transition-state theory on r2SCAN+rVV10 (no better than guessing on published processes) gives the initial uptake of tricarbonyl(trimethylenemethane)ruthenium after the inhibitor 3-hexyne (100 Pa; a layer with a one-molecule gap in each cell wherever it stays) on bare (0001)-oriented Ru relative to (0001)-oriented β-Si3N4 with surface group densities of 6.0 nm⁻² for OH and 6.0 nm⁻² for NH (precursor pressure of 10 Pa) (remark: this method missed its lab check on sticking probabilities; first steps on ideal surfaces, not a film's selectivity; the slab has a lower form; this approach missed its lab check on selectivity; uptake on Ru(0001) is rough; uptake on hydroxylated Si3N4 may be too low) a log10 of the uptake rate on Ru(0001) over that on hydroxylated Si3N4 (150 °C) of 2.3 and a log10 of the uptake rate on Ru(0001) over that on hydroxylated Si3N4 (250 °C) of 2.7.